Calculated properties

| Crystal | Symmetry | System | Method | Density of electronic states g(E) within roughly 0.2 eV on either side of the Fermi level [states/eV per atom] | Strain energy E<sub>s</sub> [meV per atom] | Applied uniaxial stress (σ > 0 for tension) [GPa] |
|---|---|---|---|---|---|---|
| Hf2NbN3 | I4/mmm | +2.4% uniaxial strain along [001], other dimensions held | DFT (r2SCAN) | 0.291 | 10.23 | 11.99 |